DFT results

HSE predicts that Ca2SnGeO6 in I4/m (on the lattice of Ca2TiGeO6) has a mean nearest-neighbor separation of 1.968 Å and an average distance from the Sn site to its 6 nearest neighbors of 1.998 Å.